r²SCAN gives amorphous Si0.3Sn0.27Ga0.23In0.2O1.78 (remark: a learned potential made the glass) an ε_s of 11.3. r²SCAN gives amorphous Cu0.51Ti0.36Zr0.13 (remark: a learned potential made the glass) a gravimetric density of 6.752 g/cm³, a mean coordination number (MCN) of 12.1, an average nearest-neighbor bond length of 2.769 angstrom and a formation energy of 0.00105 eV/atom.